Computed values

SrEu2Cl6 in P-3 was studied in r²SCAN, where its enthalpy of formation equals -2.76 eV per atom.
Within r2SCAN+U, Fe2O3(OH) in P1 is found to have an enthalpy of formation of -1.32 eV per atom.
BaZnCl4 in I41/a was studied in r2SCAN+rVV10, where its enthalpy of formation equals -2.23 eV per atom.
LuPb2 in I4/mmm was studied in r²SCAN, where its enthalpy of formation equals -0.18 eV per atom.
Within rev-vdW-DF2, BeZrTe in R-3m is found to have an enthalpy of formation of -0.44 eV per atom.
Within GGA-PBE, Eu2O2Br in I4/mmm is found to have an enthalpy of formation of -2.75 eV per atom.
EuLu2Pt2 in Cmmm was studied in r²SCAN, where its enthalpy of formation equals -1.03 eV per atom.
CrNbN2 in P-6m2 was studied in GGA-PBE, where its enthalpy of formation equals -0.67 eV per atom.
Within r2SCAN+rVV10, CsPd2P2 in I4/mmm is found to have an enthalpy of formation of -0.52 eV per atom.
copper hydroxyfluoride (Cu(OH)F) in P21/c was studied in r²SCAN, where its enthalpy of formation equals -1.31 eV per atom.
NaLuSi2O4(OH)4 in I-4 was studied in r2SCAN+rVV10, where its enthalpy of formation equals -2.36 eV per atom.
Within r²SCAN, YFe2Co3 in P6/mmm is found to have an enthalpy of formation of -0.15 eV per atom.